Simulation summary

| formula | symmetry | method | result |
|---|---|---|---|
| LiCa2Br5 (lithium calcium bromide) | Cmcm | r²SCAN+rVV10 | conduction-band effective mass along b 1.1 m0; electron mass parallel to the a-axis 1.2 m0; electron effective mass me* along the c direction 2.1 m0 |
| CaCr2O7 (calcium chromium oxide) | P21 | r²SCAN | conduction-band effective mass normal to the (001) plane 12 m0; conduction-band effective mass along b 17 m0; electron mass parallel to the a-axis 49 m0 |
| FrH2I | Pmmn | r²SCAN+rVV10 | electron mass parallel to the a-axis 0.80 m0; electron effective mass me* along the c direction 0.84 m0; conduction-band effective mass along b 0.85 m0 |
| K2Ag4Se3 | C2/m | r²SCAN | conduction-band effective mass along b 0.16 m0; electron effective mass along an axis tilted 9 degrees from [10−1] 0.27 m0; electron effective mass along an axis tilted 15 degrees from [101] 0.35 m0 |
| Sr2ZnRhO6 (strontium zinc rhodium oxide) | R-3 | r²SCAN | me* (∥ ab) 1.9 m0; electron effective mass me* along the c direction 1.5 m0 |
| LiTlTcCl6 (lithium thallium technetium chloride) | P-31c | r²SCAN+rVV10 | me* (∥ ab) 7.9 m0; electron effective mass me* along the c direction 8.8 m0 |
| ZnAlON | Pca21 | r²SCAN | electron effective mass me* along the c direction 0.27 m0; electron mass parallel to the a-axis 0.27 m0; conduction-band effective mass along b 0.34 m0 |
| GdBiO2S | P3m1 | r²SCAN | me* (∥ ab) 0.64 m0; electron effective mass me* along the c direction 0.77 m0 |
| Rh(NH3)3Cl3 | P21/m | r²SCAN+rVV10 | effective electron mass at 17° to the a* axis 1.5 m0; conduction-band effective mass along b 2.4 m0; electron effective mass at 17° from the c axis 6.6 m0 |
| C19H18O | C2 | r²SCAN+rVV10 | electron mass parallel to the a-axis 5.5 m0; conduction-band effective mass along b 8.1 m0; conduction-band effective mass normal to the (001) plane 11 m0 |
| C21H15BrN2S | P-1 | r²SCAN+rVV10 | conduction-band effective mass along b 3.3 m0; electron effective mass along an axis tilted 12 degrees from [10−1] 34 m0 |
| Y2UPu3N6 | C2/m | r²SCAN | conduction-band effective mass along b 2.8 m0; effective electron mass at 13° to the a direction 3.4 m0; electron effective mass me* at 13° from the (001) normal 3.4 m0 |
| trigonal Y2O2S | - | r²SCAN | me* (∥ ab) 0.64 m0; electron effective mass me* along the c direction 0.87 m0 |
| V3As2O9 | P4bm | r²SCAN+U+rVV10 | electron effective mass me* along the c direction 2.1 m0 |
| C11H11F5O3S | P-1 | r²SCAN+rVV10 | electron effective mass at 10° from the c axis 8.2 m0; effective electron mass at 12° to the a* axis 41 m0 |
| Ba2GeF8 | C2/m | r²SCAN | effective electron mass at 13° to the a direction 0.61 m0; conduction-band effective mass along b 0.67 m0; electron effective mass me* at 13° from the (001) normal 0.68 m0 |
| K2CuAsCl6 | C2 | r²SCAN+rVV10 | electron effective mass along an axis tilted 21 degrees from [101] 0.31 m0; conduction-band effective mass along b 0.73 m0; electron effective mass along an axis tilted 8 degrees from [10−1] 0.96 m0 |
| SiP2O7 | P21/c | r²SCAN | electron effective mass at 18° from the c axis 0.44 m0; conduction-band effective mass along b 0.53 m0; effective electron mass at 18° to the a* axis 0.57 m0 |
| C14H21BrO3 | P21 | r²SCAN+rVV10 | conduction-band effective mass along b 1.3 m0; electron effective mass me* along the c direction 1.5 m0; electron effective mass perpendicular to the bc plane 25 m0 |
| TlMnScF6 (thallium manganese scandium fluoride) | P312 | r²SCAN+U | me* (∥ ab) 0.73 m0; electron effective mass me* along the c direction 0.67 m0 |
| ordered Mg0.5Hg0.5S | Pmc21 | r²SCAN | electron mass parallel to the a-axis 0.20 m0; electron effective mass me* along the c direction 0.21 m0; conduction-band effective mass along b 0.23 m0 |
| AgNp4O12 | P-1 | r²SCAN | me* along [101] 1.8 m0; electron effective mass along an axis tilted 2 degrees from [011] 2.2 m0; me* along [110] 26 m0 |
| Sr2YPaP4 | P2/m | r²SCAN+rVV10 | electron effective mass along an axis tilted 3 degrees from [101] 0.28 m0; conduction-band effective mass along b 0.32 m0; electron effective mass along an axis tilted 4 degrees from [10−1] 1.6 m0 |
| Rb2AgInCl6 (rubidium silver indium chloride) | R-3 | r²SCAN+rVV10 | me* (∥ ab) 0.38 m0; electron effective mass me* along the c direction 0.35 m0 |
| BiInGeO5 | C2/c | r²SCAN | electron effective mass along an axis tilted 4 degrees from [101] 0.57 m0; electron effective mass along an axis tilted 8 degrees from [10−1] 1.8 m0; conduction-band effective mass along b 2.8 m0 |
| WMo2O8 (tungsten molybdenum oxide) | C2/m | r²SCAN+U+rVV10 | conduction-band effective mass along b 1.5 m0; electron effective mass me* at 42° from the (001) normal 2.6 m0; effective electron mass at 42° to the a direction 9.9 m0 |
| Rb2TlMn2Cl7 (rubidium thallium manganese chloride) | I4/mmm | r²SCAN+U+rVV10 | me* (∥ ab) 2.5 m0; electron effective mass me* along the c direction 9.2 m0 |
| In(SeO3)(OH) | P-1 | r²SCAN | effective electron mass at 21° to the a* axis 1.0 m0; effective mass of electrons (14° from the normal to the a–c plane) 1.3 m0; electron effective mass at 13° from the c axis 4.5 m0 |
| Ca2SnTe3 (calcium tin telluride) | P-3m1 | r²SCAN+rVV10 | me* (∥ ab) 0.38 m0; electron effective mass me* along the c direction 0.63 m0 |
| Ag2SnF8 | C2/m | r²SCAN | conduction-band effective mass along b 2.0 m0; electron effective mass at 8° from the c axis 10 m0; effective electron mass at 8° to the a* axis 20 m0 |
| Li4PbSnO6 (lithium lead tin oxide) | C2 | r²SCAN | conduction-band effective mass along b 0.47 m0; effective electron mass at 2° to the a* axis 0.48 m0; electron effective mass at 2° from the c axis 0.57 m0 |
| Pr2W2O9 | P21/c | r²SCAN | electron effective mass me* along the c direction 1.5 m0; electron effective mass perpendicular to the bc plane 20 m0; conduction-band effective mass along b 20 m0 |